With r2SCAN meta-GGA, we obtain for CoGaTi in R3m a resistivity × MFP, worst axis of 52.8 ×10⁻¹⁶ Ω m².
Calculations on AuIn2LaPt in P4/nmm with r2SCAN meta-GGA yield an abs. cross section per particle volume (small sphere in water, 400–700 nm) of 24 μm²/μm³ and an abs. cross section per particle volume (small sphere in water, 700–1350 nm) of 5.9 μm²/μm³.